Computed values

Q: What does r2SCAN+rVV10 give for Tl2CdSiSe4 [I-42m, #121]?
A: The thallium electric field gradient (Vzz) is -9.04 ×10²¹ V/m², the EFG asymmetry parameter η at the Tl site is 0.29, the cadmium electric field gradient (Vzz) is -6.77 ×10²¹ V/m², the EFG asymmetry parameter η at the Cd site is 0.00, the silicon electric field gradient (Vzz) is -0.144 ×10²¹ V/m² and the EFG asymmetry parameter η at the Si site is 0.00.

Q: What does r²SCAN give for CoNiSn6 [C2/m, #12]?
A: The cobalt electric field gradient (Vzz) is 1.93 ×10²¹ V/m², the EFG asymmetry parameter η at the Co site is 0.25, the magnitude of e²qQ/h at the Co site is 19.6 MHz, the highest pure quadrupole resonance frequency of cobalt is 4.17 MHz, the nickel electric field gradient (Vzz) is 1.38 ×10²¹ V/m² and the EFG asymmetry parameter η at the Ni site is 0.10.

Task: estimate the r2SCAN+rVV10 result for GeAt2 [R-3m, #166].
Answer: germanium electric field gradient (Vzz) 0.109 ×10²¹ V/m², EFG asymmetry parameter η at the Ge site 0.00, magnitude of e²qQ/h at the Ge site 0.515 MHz, highest pure quadrupole resonance frequency of germanium 0.086 MHz, astatine electric field gradient (Vzz) 8.11 ×10²¹ V/m² and EFG asymmetry parameter η at the At site 0.00

Q: What does r2SCAN+rVV10 give for Tl2HfI4Cl2 [C2/m, #12]?
A: The thallium electric field gradient (Vzz) is 2.56 ×10²¹ V/m², the EFG asymmetry parameter η at the Tl site is 0.50, the hafnium electric field gradient (Vzz) is -26.6 ×10²¹ V/m², the EFG asymmetry parameter η at the Hf site is 0.02, the magnitude of e²qQ/h at the Hf site is 2166 MHz and the highest pure quadrupole resonance frequency of hafnium is 464 MHz.

Task: estimate the r²SCAN result for Ac2RhSi3 [Fmmm, #69].
Answer: rhodium electric field gradient (Vzz) 17.0 ×10²¹ V/m² and EFG asymmetry parameter η at the Rh site 0.07

Task: estimate the r²SCAN result for Na3Y2AcS6 [C2/m, #12].
Answer: yttrium electric field gradient (Vzz) 1.27 ×10²¹ V/m², EFG asymmetry parameter η at the Y site 0.28, actinium electric field gradient (Vzz) 16.2 ×10²¹ V/m² and EFG asymmetry parameter η at the Ac site 0.14

Task: estimate the r²SCAN result for SrGaO(BO3) [Pbam].
Answer: gallium electric field gradient (Vzz) -3.87 ×10²¹ V/m², EFG asymmetry parameter η at the Ga site 0.48, magnitude of e²qQ/h at the Ga site 16.0 MHz and highest pure quadrupole resonance frequency of gallium 8.31 MHz

Q: What does r²SCAN give for Y2CoC4 [Ibam, #72]?
A: The yttrium electric field gradient (Vzz) is 3.29 ×10²¹ V/m², the EFG asymmetry parameter η at the Y site is 0.27, the cobalt electric field gradient (Vzz) is -4.74 ×10²¹ V/m², the EFG asymmetry parameter η at the Co site is 0.02, the magnitude of e²qQ/h at the Co site is 48.1 MHz and the highest pure quadrupole resonance frequency of cobalt is 10.3 MHz.

Task: estimate the r²SCAN result for Hf2ZrIn3 [Cmmm].
Answer: hafnium electric field gradient (Vzz) 15.3 ×10²¹ V/m², EFG asymmetry parameter η at the Hf site 0.02, magnitude of e²qQ/h at the Hf site 1243 MHz, highest pure quadrupole resonance frequency of hafnium 266 MHz, zirconium electric field gradient (Vzz) 5.56 ×10²¹ V/m² and EFG asymmetry parameter η at the Zr site 0.07

Q: What does r²SCAN give for CaMg2Zn2Ga2 [R-3m, #166]?
A: The gallium electric field gradient (Vzz) is 2.37 ×10²¹ V/m², the EFG asymmetry parameter η at the Ga site is 0.00, the magnitude of e²qQ/h at the Ga site is 9.80 MHz and the highest pure quadrupole resonance frequency of gallium is 4.90 MHz.

Q: What does r2SCAN+rVV10 give for NaAcSn2Br8 [P2/m, #10]?
A: The tin electric field gradient (Vzz) is -2.81 ×10²¹ V/m² and the EFG asymmetry parameter η at the Sn site is 0.40.

Task: estimate the r²SCAN result for Y7Co6Sn23 [P-3m1, #164].
Answer: cobalt electric field gradient (Vzz) 1.86 ×10²¹ V/m², EFG asymmetry parameter η at the Co site 0.96, magnitude of e²qQ/h at the Co site 18.9 MHz and highest pure quadrupole resonance frequency of cobalt 3.65 MHz

Q: What does r2SCAN+rVV10 give for SrBrCl [P21/m, #11]?
A: The strontium electric field gradient (Vzz) is 1.55 ×10²¹ V/m², the EFG asymmetry parameter η at the Sr site is 0.13, the magnitude of e²qQ/h at the Sr site is 11.5 MHz, the highest pure quadrupole resonance frequency of strontium is 1.91 MHz, the bromine electric field gradient (Vzz) is 1.86 ×10²¹ V/m² and the EFG asymmetry parameter η at the Br site is 0.29.

Q: What does r²SCAN give for LaNiIn2 [Cmcm, #63]?
A: The lanthanum electric field gradient (Vzz) is 10.5 ×10²¹ V/m², the EFG asymmetry parameter η at the La site is 0.51, the magnitude of e²qQ/h at the La site is 52.1 MHz, the highest pure quadrupole resonance frequency of lanthanum is 10.9 MHz, the nickel electric field gradient (Vzz) is -2.73 ×10²¹ V/m² and the EFG asymmetry parameter η at the Ni site is 0.82.

Q: What does r²SCAN give for Zr5RuSb2 [I4/mcm, #140]?
A: The ruthenium electric field gradient (Vzz) is -6.28 ×10²¹ V/m², the EFG asymmetry parameter η at the Ru site is 0.00, the magnitude of e²qQ/h at the Ru site is 69.8 MHz, the highest pure quadrupole resonance frequency of ruthenium is 20.9 MHz, the antimony electric field gradient (Vzz) is 14.7 ×10²¹ V/m² and the EFG asymmetry parameter η at the Sb site is 0.81.

Task: estimate the r2SCAN+U result for iron(III) tantalate [Cmmm, #65].
Answer: iron electric field gradient (Vzz) 4.20 ×10²¹ V/m², EFG asymmetry parameter η at the Fe site 0.81, tantalum electric field gradient (Vzz) 22.9 ×10²¹ V/m², EFG asymmetry parameter η at the Ta site 0.75, magnitude of e²qQ/h at the Ta site 1755 MHz and highest pure quadrupole resonance frequency of tantalum 354 MHz

Task: estimate the r²SCAN result for L12 titanium trialuminide.
Answer: titanium electric field gradient (Vzz) 0.00 ×10²¹ V/m², aluminum electric field gradient (Vzz) 1.74 ×10²¹ V/m², EFG asymmetry parameter η at the Al site 0.00, magnitude of e²qQ/h at the Al site 6.18 MHz and highest pure quadrupole resonance frequency of aluminum 1.85 MHz

Q: What does r²SCAN give for ScAg2In [P63/mmc, #194]?
A: The scandium electric field gradient (Vzz) is -1.40 ×10²¹ V/m², the EFG asymmetry parameter η at the Sc site is 0.00, the magnitude of e²qQ/h at the Sc site is 7.47 MHz, the highest pure quadrupole resonance frequency of scandium is 1.60 MHz, the silver electric field gradient (Vzz) is -2.32 ×10²¹ V/m² and the EFG asymmetry parameter η at the Ag site is 0.00.

Q: What does r²SCAN give for MgIrAs [Pnma, #62]?
A: The magnesium electric field gradient (Vzz) is -1.18 ×10²¹ V/m², the EFG asymmetry parameter η at the Mg site is 0.04, the magnitude of e²qQ/h at the Mg site is 5.68 MHz, the highest pure quadrupole resonance frequency of magnesium is 1.70 MHz, the arsenic electric field gradient (Vzz) is 5.85 ×10²¹ V/m² and the EFG asymmetry parameter η at the As site is 0.89.

Q: What does r²SCAN give for KGeON [Pca21, #29]?
A: The nitrogen electric field gradient (Vzz) is -7.28 ×10²¹ V/m², the EFG asymmetry parameter η at the N site is 0.07, the magnitude of e²qQ/h at the N site is 3.60 MHz and the highest pure quadrupole resonance frequency of nitrogen is 2.76 MHz.

Q: What does r2SCAN+U give for Ba2CoTaO6 [Immm, #71]?
A: The barium electric field gradient (Vzz) is -1.27 ×10²¹ V/m², the EFG asymmetry parameter η at the Ba site is 0.08, the magnitude of e²qQ/h at the Ba site is 7.27 MHz, the highest pure quadrupole resonance frequency of barium is 3.64 MHz, the cobalt electric field gradient (Vzz) is 19.6 ×10²¹ V/m² and the EFG asymmetry parameter η at the Co site is 0.24.

Task: estimate the r²SCAN result for Zr4Al2CN [P-3m1, #164].
Answer: nitrogen electric field gradient (Vzz) -0.31 ×10²¹ V/m², EFG asymmetry parameter η at the N site 0.00, magnitude of e²qQ/h at the N site 0.155 MHz and highest pure quadrupole resonance frequency of nitrogen 0.116 MHz

Task: estimate the r2SCAN+rVV10 result for Cs2LiP [Cmcm].
Answer: cesium electric field gradient (Vzz) -8.04 ×10²¹ V/m², EFG asymmetry parameter η at the Cs site 0.42, magnitude of e²qQ/h at the Cs site 0.667 MHz, highest pure quadrupole resonance frequency of cesium 0.140 MHz, lithium electric field gradient (Vzz) -0.50 ×10²¹ V/m² and EFG asymmetry parameter η at the Li site 0.08

Task: estimate the r²SCAN result for Ca2PtIn6 [P-3m1].
Answer: calcium electric field gradient (Vzz) 1.18 ×10²¹ V/m², EFG asymmetry parameter η at the Ca site 0.00, magnitude of e²qQ/h at the Ca site 1.16 MHz, highest pure quadrupole resonance frequency of calcium 0.249 MHz, indium electric field gradient (Vzz) -6.11 ×10²¹ V/m² and EFG asymmetry parameter η at the In site 0.36